Q: What does r²SCAN give for ClO$_4$Rb [No. 141]?
A: The enthalpy of formation is -0.73 eV atom⁻¹.
Experiment gives ClO4Rb (Pnma) a formation enthalpy of -104.5 kcal/mol (298 K).

Task: estimate the r2SCAN+D4 result for AuCuH$_2$Se$_2$ [No. 13].
Answer: enthalpy of formation 0.02 eV atom⁻¹